{"formula": "NiAgIn4", "sg": "P4/mmm", "case": "3 GPa", "xc": "DFT-HSE06", "near-Fermi-level density of states (DOS, window half-width ≈ 0.2 eV) [states/eV per atom]": 0.274}